DFT results

With PBEsol+SOC, we obtain for infinite-layer SrCuO2 in P4/mmm (-1.5% uniaxial strain along [001]) a calculated band gap of 0.0 eV. Measurements on unstrained SrCuO2 (phase not stated) find an optical gap of 1.8 eV (charge-transfer gap).
With DFT-HSE06, we obtain for SbGaH6 in Fm-3m a calculated band gap of 0.0 eV.
Calculations on BeSnPBi in Cc with DFT-HSE06 yield a calculated band gap of 0.4 eV.
Calculations on CCl₂OS in P2₁/c with DD-r2SCANH+SOC yield a calculated band gap of 5.8 eV.
With DFT-PBEsol, we obtain for Co₄NiVS₈ in R3m (under biaxial strain of +2% in the (0001) plane) a calculated band gap of 0.0 eV.
Calculations on Mn₄Fe₃Ni in Fmmm with DFT-r2SCAN yield a calculated band gap of 0.0 eV.
With DFT-HSE06, we obtain for ε-bismuth oxide in Pccn (under biaxial strain of -3.6% in the (001) plane) a calculated band gap of 3.0 eV. Experiment gives unstrained Bi2O3 (α, monoclinic, P21/c) a band gap of 2.85 eV.
Calculations on Bi₂Se in P3̄m1 ([112̄0]–[11̄00] shear strain: +2.25%) with HSE03 yield a calculated band gap of 0.0 eV.